Calculated properties

## TaNbMoRh (F-43m, No. 216)
HSE12s results
density of states within about 0.4 eV of the Fermi level: 0.747 states/eV per atom

## Rh8Al7Sb (Fd-3m), far pair
hybrid DFT (HSE06) results
density of states within about 0.4 eV of the Fermi level: 0.444 states/eV per atom

## BaRh2SnAs (I4mm, No. 107), Sb-on-As substitution, site fraction 1/5
optB88-vdW results
density of states within about 0.4 eV of the Fermi level: 0.515 states/eV per atom

## Ti5Ge3 (P63/mcm, No. 193), Si-on-Ge substitution, site fraction 1/12
TPSS results
density of states within about 0.4 eV of the Fermi level: 0.737 states/eV per atom

## InB4Sb5 (Cm), neutral B vacancy (site 1 of 2), 30-atom cell
r2SCAN+SOC results
density of states within about 0.4 eV of the Fermi level: 0.155 states/eV per atom

## VFe2Sn2Pb (Cmmm, No. 65)
DFT (r2SCAN) results
density of states within about 0.4 eV of the Fermi level: 0.576 states/eV per atom
spin polarisation near the Fermi level: 0.23 %
largest spin moment on one atom: 2.630 μB
energy of mixing from VFe2Sn3 and VFe2Pb3 in the Cmmm structure: -11.65 meV/atom

## AuGeAs2 (I-42d, No. 122)
PBEsol+D3(BJ) results
density of states within about 0.4 eV of the Fermi level: 0.414 states/eV per atom

## V2Se (P4/nmm, No. 129), I-on-Se substitution, site fraction 1/8
HISS results
density of states within about 0.4 eV of the Fermi level: 0.524 states/eV per atom